Calculated properties

When HfFeNO [R3m] is calculated with PBEsol, the cell volume per atom is 10.8 A^3/atom.

When Pt₅SnPb [P4/mmm, #123] is calculated with PET-MAD-S 1.6 (machine-learned potential), the cell volume per atom is 18.2 A^3/atom.

When TaSiC₂ [P3m1, #156] is calculated with LDA, the cell volume per atom is 12.0 A^3/atom.

When Ir₃Co₇ [P3m1, #156] (at a pressure of 5 GPa) is calculated with r2SCAN, the cell volume per atom is 11.9 A^3/atom.